Simulation summary

Compound, Symmetry, System, Functional, Remark, Zr-91 spin-dipolar hyperfine constant A_dip (A∥ = A_iso + 2A_dip) [MHz]
monoclinic ZrO2, P21/c, "Cl on O's site next to Nb on Zr's site, charge -1, spin 1/2, on the O site with 3 Zr at a mean 2.09 Å, about C1 symmetry, nucleus: Zr with 6 O at 2.03 to 2.26 Å and 1 Cl at 2.61 Å, 3.62 Å from the atom with the most spin", DD-PBE0 on HSE06 geometries, hardly checked against measurements for such a metal; the isotropic part lacks core polarization, -0.87